In the lab, unstrained BaMnO3 (hexagonal, P63/mmc) shows an ordered moment of 3 μB (for Mn, 1.8 K). According to hybrid DFT (HSE06), BaMnO3 (space group R3m) (ε_biax = +3% in the (0001) plane) has a largest spin moment on one atom of 2.960 μB.

According to DFT (PBEsol), MnVAs2Br2 (space group Pm) (P = 0.5 GPa) has a largest spin moment on one atom of 2.881 μB.

At the DFT (PBE) level, HfCoNiSi2 (space group I-4m2) (ε_biax = -0.75% in the (100) plane) shows a net moment of 0.16 μB/atom.

According to SevenNet-l3i5 (machine-learned potential), NaSr2NbS6 (space group Fm-3m) has an energy of formation of -1.03 eV/atom.